{"compound": "Si₇C", "space_group": "P3m1, trigonal", "system": "[11-20] axis strained uniaxially by -0.8%", "method": "PBE", "volume [Å³ per atom]": 18}
{"compound": "ScIn₂GaN₄", "space_group": "Cm, monoclinic", "system": "(001) in-plane biaxial strain of -1%", "method": "PBEsol", "volume [Å³ per atom]": 14}